- CrBe4Al (space group R3m): DFT (PBEsol) calculated band gap 0.00 eV
- KSr₃GeCl₃ (space group #221): r2SCAN meta-GGA electronic permittivity by r2SCAN 10.53
- lutetium manganese oxide (Lu₂Mn₇O₁₀) (space group #36): r2SCAN+U density 6.81 g/cm³, energy above competing phases 42 meV/atom
- CsCl-type LuCd (space group #221): r2SCAN meta-GGA bulk modulus 69 GPa
- TlBa2PaO6 (space group R-3): HSE06 hybrid DFT calculated least direct gap 4.17 eV
- copper manganese selenide (Cu₂MnSe₄) (space group #122): r2SCAN meta-GGA volume 22.8 Å³/atom
- Li2Mg(CO3)2 (space group P-1): HSE06 hybrid DFT calculated band gap 7.27 eV
- yttrium iron germanide (YFe₂Ge₂) (space group #139): r2SCAN meta-GGA largest atomic moment 2.76 μB, magnetisation 0.74 T, size of the spin polarisation at Fermi level 4 %, lead of parallel spins over the best other order 31 meV per magnetic atom